Calculated properties

rutile O2Ti, diffusion of interstitial Ag, q = +2, unpaired electrons: 1 by DFT (r2SCAN) (remark: The test that the top is a first-order saddle didn't settle; this method missed its lab check) => migration barrier along [0 0 1] 0.44 eV
rhombohedral AlLaO3 [R-3c, #167], diffusion of interstitial Sn, q = +4 by DFT (r2SCAN) (remark: In r2SCAN a form with the displaced host atom further from the guest, or the host further rearranged, lies up to 0.5 eV below the lowest compact form) => E_m (3D) 2.80 eV
ZrSiO4, Fe migration by the interstitial mechanism, zircon-type, charge +3, unpaired electrons: 5 by hybrid DFT (HSE06) (remark: this method missed its lab check) => migration barrier along [0 0 1] 0.38 eV
HgCd2O3 [R-3m], Cd migration by the vacancy mechanism, charge: 2, path: the easiest by HSE06 on a learned potential's paths => migration energy 0.80 eV
GaAs, Te migration by the vacancy mechanism, zinc-blende, on As's site, paired with a vacancy of As, charge +2 by DFT (r2SCAN) (remark: The guest and the vacancy have formal charges of one sign, so they may repel, and be kept together only by the definition; The lowest form's or the saddle's largest moves, in the smaller cell and then in HSE06, add up to over 0.8 Å, so HSE06's value is less sure; this method missed its lab check) => E_m (3D) 2.77 eV
corundum Al2O3, diffusion of interstitial Cu, q = +2, unpaired electrons: 1 by hybrid DFT (HSE06) (remark: this method missed its lab check) => E_m (3D) 2.06 eV
AlC3Ta4 [P63/mmc, #194], diffusion of interstitial Al, path: the easiest by r²SCAN on a learned potential's paths => migration energy 0.00 eV
ZnTe, Sn migration by the interstitial mechanism, zinc-blende, charge +2 by RPA+ on HSE06's orbitals (remark: this method missed its lab check) => E_m (3D) 0.90 eV
fluorite-type CaF2 [Fm-3m, #225], diffusion of interstitial Pt, q = 0 by hybrid DFT (HSE06) => E_m (3D) 0.83 eV
rock-salt MgO [Fm-3m, #225], diffusion of interstitial Zn, q = +2 by DFT (r2SCAN) => E_m (3D) 0.83 eV
SiC, Co migration by the interstitial mechanism, 3C, charge 0, unpaired electrons: 1 by hybrid DFT (HSE06) (remark: this method missed its lab check) => E_m (3D) 2.39 eV
rutile F2Mg, Mg diffusion via vacancies, ion charge: 2, path: the easiest by HSE06 on a learned potential's paths => migration energy 1.07 eV
zinc-blende BN, diffusion of interstitial Sb, q = +3 by hybrid DFT (HSE06) (remark: r2SCAN's barrier changed by -0.38 eV from the smaller supercell to the larger, so it may not be converged in the cell's size; r2SCAN's value in the smaller cell, where this and the later corrections are taken, differs from the larger cell's by 0.35 eV; this method missed its lab check) => E_m (3D) 6.32 eV
zinc-blende SZn, diffusion of interstitial Si, q = +4 by CCSD(T) embedded in RPA+ (remark: In r2SCAN a form with the displaced host atom further from the guest, or the host further rearranged, lies up to 0.5 eV below the lowest compact form; this method missed its lab check) => E_m (3D) 2.48 eV
bixbyite O3Y2 [Ia-3, #206], diffusion of interstitial Zr, q = +2 by DFT (r2SCAN) (remark: If the spin changes on the way, to 2 unpaired electrons, the barrier in r2SCAN could be as low as 2.01 eV; If the spin changes on the way, to 2 unpaired electrons, the barrier in HSE06 could be as low as 1.94 eV) => E_m (3D) 2.14 eV
polar orthorhombic HfO2, diffusion of interstitial He, q = 0 by hybrid DFT (HSE06) (remark: this method missed its lab check) => migration barrier along [0 0 1] 1.42 eV
zinc-blende CdTe, diffusion of interstitial Zr, q = +4 by RPA+ on HSE06's orbitals (remark: this method missed its lab check) => E_m (3D) 1.62 eV
β-Ga2O3, diffusion of interstitial N, q = +3 by RPA+ on HSE06's orbitals (remark: this method missed its lab check) => migration barrier along [0 1 0] 0.64 eV
Ti3Cu3O [Fd-3m], Cu migration by the vacancy mechanism, path: the easiest by r²SCAN on a learned potential's paths => migration energy 0.56 eV
wurtzite BeO [P63mc, #186], Li–vacancy pair moving on the Be sublattice, q = -3 by DFT (r2SCAN) (remark: The guest and the vacancy have formal charges of one sign, so they may repel, and be kept together only by the definition) => E_m in the (0 0 1) plane 1.69 eV, highest saddle-point energy for solute jumps 0.90 eV, activation barrier for 3D migration (upper bound) 1.92 eV
wurtzite AlN, Hf–vacancy pair moving on the Al sublattice, q = -2 by DFT (r2SCAN) (remark: this method missed its lab check) => E_m (3D) 2.92 eV
rhombohedral FOY, diffusion of interstitial P, q = -1 by RPA+ on HSE06's orbitals (remark: this method missed its lab check) => E_m (3D) 1.19 eV
zinc-blende GaSb, diffusion of interstitial B, q = +1 by RPA+ on HSE06's orbitals => E_m (3D) 0.73 eV
zircon-type HfO4Si, N–vacancy pair moving on the O sublattice, q = -1 by CCSD(T) embedded in RPA+ (remark: At the highest saddle the closed shell isn't the lowest electronic state; this method missed its lab check) => migration barrier along [0 1 0] 4.24 eV